Calculated properties

Compound  Symmetry  Functional  Remark  Energy of mixing from SrPdSb and SrPdAs in the P63/mmc structure [meV/atom]
ordered SrPdSb0.5As0.5  C2/m, monoclinic  AM05  doubtful: it includes the strain energy of another functional's geometry  5.869